compound; symmetry; system; functional; remark; result
L12 AlZr3; -; -; r2SCAN + Boltzmann transport with electron-phonon scattering; "this method missed its lab check on Hall coefficients for a constant mean free path; the functionals disagree on the Hall coefficient's sign"; "ordinary weak-field Hall coefficient at 295 K (negative if electron-like) 1.27 ×10⁻¹⁰ m³/C; phonon-limited Hall mobility at 295 K 3.5 cm²/(V s)"
C14 Ir2Mg; -; r²SCAN geometry; HSE06 + Boltzmann transport with a constant mean free path; the same calculation in r2SCAN missed its lab check; "ordinary weak-field Hall coefficient at 295 K (negative if electron-like) (field along a) 3.12 ×10⁻¹⁰ m³/C; ordinary weak-field Hall coefficient at 295 K (negative if electron-like) (field along c) 1.48 ×10⁻¹⁰ m³/C; ordinary weak-field Hall coefficient at 295 K (negative if electron-like) (averaged over directions) 2.57 ×10⁻¹⁰ m³/C"
InBa; Cmcm; crystal structure from r2SCAN, cell edges c, a, b in order of increasing length; HSE06 + Boltzmann transport with a constant mean free path; "the same calculation in r2SCAN missed its lab check; the mean Hall coefficient's sign depends on the scattering that is assumed"; "ordinary weak-field Hall coefficient at 295 K (negative if electron-like) (field along a) 5.96 ×10⁻¹⁰ m³/C; ordinary weak-field Hall coefficient at 295 K (negative if electron-like) (field along b) -0.063 ×10⁻¹⁰ m³/C; ordinary weak-field Hall coefficient at 295 K (negative if electron-like) (field along c) -2.86 ×10⁻¹⁰ m³/C; ordinary weak-field Hall coefficient at 295 K (negative if electron-like) (averaged over directions) 1.01 ×10⁻¹⁰ m³/C"
ReBiO4; Cmcm; DFT-r2SCAN optimised structure, a0 < c0 < b0; r2SCAN + spin-orbit coupling + Boltzmann transport with a constant relaxation time; "the same calculation in r2SCAN missed its lab check on Hall coefficients for a constant mean free path; the mean Hall coefficient's sign depends on the scattering that is assumed; so anisotropic that a polycrystal's value can lie far from the mean; numerically unsure, as it hardly conducts in one direction"; "ordinary weak-field Hall coefficient at 295 K (negative if electron-like) (field along a) 6.23 ×10⁻¹⁰ m³/C; ordinary weak-field Hall coefficient at 295 K (negative if electron-like) (field along b) 0.227 ×10⁻¹⁰ m³/C; ordinary weak-field Hall coefficient at 295 K (negative if electron-like) (field along c) -2.34 ×10⁻¹⁰ m³/C; ordinary weak-field Hall coefficient at 295 K (negative if electron-like) (averaged over directions) 1.37 ×10⁻¹⁰ m³/C"
CaNiN; P42/mmc; r2SCAN structure; r2SCAN + Boltzmann transport with a constant mean free path; "this method missed its lab check; a component's sign depends on the scattering that is assumed; so anisotropic that a polycrystal's value can lie far from the mean; numerically unsure, as it hardly conducts in one direction"; "ordinary weak-field Hall coefficient at 295 K (negative if electron-like) (field along a) 3.12 ×10⁻¹⁰ m³/C; ordinary weak-field Hall coefficient at 295 K (negative if electron-like) (field along c) -0.077 ×10⁻¹⁰ m³/C; ordinary weak-field Hall coefficient at 295 K (negative if electron-like) (averaged over directions) 2.05 ×10⁻¹⁰ m³/C"
La3MgBi5; P63/mcm; r2SCAN structure; r2SCAN + Boltzmann transport with a constant mean free path; "this method missed its lab check; without dispersion, so weakly bound layers or chains may lie too far apart; a component's sign depends on the scattering that is assumed; the bands' parts of the mean Hall coefficient nearly cancel, so unequal scattering could change even its sign"; "ordinary weak-field Hall coefficient at 295 K (negative if electron-like) (field along a) -2.63 ×10⁻¹⁰ m³/C; ordinary weak-field Hall coefficient at 295 K (negative if electron-like) (field along c) 15.1 ×10⁻¹⁰ m³/C; ordinary weak-field Hall coefficient at 295 K (negative if electron-like) (averaged over directions) 3.27 ×10⁻¹⁰ m³/C"
V2IrB2; Pnnm; r2SCAN structure, axes c < a < b; PBEsol + Boltzmann transport with a constant relaxation time; "the same calculation in r2SCAN missed its lab check on Hall coefficients for a constant mean free path; a component's sign depends on the scattering that is assumed; so anisotropic that a polycrystal's value can lie far from the mean"; "ordinary weak-field Hall coefficient at 295 K (negative if electron-like) (field along a) -2.30 ×10⁻¹⁰ m³/C; ordinary weak-field Hall coefficient at 295 K (negative if electron-like) (field along b) -0.504 ×10⁻¹⁰ m³/C; ordinary weak-field Hall coefficient at 295 K (negative if electron-like) (field along c) -0.805 ×10⁻¹⁰ m³/C; ordinary weak-field Hall coefficient at 295 K (negative if electron-like) (averaged over directions) -1.20 ×10⁻¹⁰ m³/C"
Cu2As; P4/nmm; r²SCAN geometry; HSE06 + Boltzmann transport with a constant mean free path; the same calculation in r2SCAN missed its lab check; "ordinary weak-field Hall coefficient at 295 K (negative if electron-like) (field along a) 0.303 ×10⁻¹⁰ m³/C; ordinary weak-field Hall coefficient at 295 K (negative if electron-like) (field along c) 1.60 ×10⁻¹⁰ m³/C; ordinary weak-field Hall coefficient at 295 K (negative if electron-like) (averaged over directions) 0.735 ×10⁻¹⁰ m³/C"